First-principles data

Task: estimate the optB88-vdW//rev-vdW-DF2 result for the MoO(OH)I2 + H → MoOI2 + H2O reaction with all species adsorbed on Mo(321) (remark: the same calculation in rev-vdW-DF2 missed its lab check; a bond is so stretched that an adsorbate may be little more than its pieces; the path may rise further; the barrier may be far too high, as the path may not begin at the reactant's lowest pose; only an estimate, as no saddle converged).
Answer: reaction barrier referenced to the separately adsorbed reactants 2.02 eV

Q: What does rev-vdW-DF2 give for the reaction Ru(EtCp)* + H* → Ru* + EtCpH* on Ru(10-11) (EtCpH: 1-ethylcyclopentadiene) (remark: this method missed its lab check; the saddle is only one stage's, and another may be higher; DFT didn't follow the whole path)?
A: The reaction barrier referenced to the separately adsorbed reactants is 2.27 eV.

Task: estimate the r2SCAN+rVV10//rev-vdW-DF2 result for the reaction RhCp(CO)2* + O* → Rh(cyclo[CCHCHCHCH])(CO)2* + OH* on Rh(211) (remark: the same calculation in rev-vdW-DF2 missed its lab check; a bond is so stretched that an adsorbate may be little more than its pieces; the barrier may be far too high, as the path may not begin at the reactant's lowest pose; the slab's lower magnetic state isn't used).
Answer: reaction barrier referenced to the separately adsorbed reactants 1.54 eV

Q: What does r2SCAN+rVV10//rev-vdW-DF2 give for AlH3Cl* + IrCl2* → AlH2Cl* + IrHCl2* on Ir(111) (remark: the same calculation in rev-vdW-DF2 missed its lab check; a bond is so stretched that an adsorbate may be little more than its pieces; the barrier may be far too high, as the path may not begin at the reactant's lowest pose; only an estimate, as no saddle converged)?
A: The reaction barrier referenced to the separately adsorbed reactants is 0.47 eV.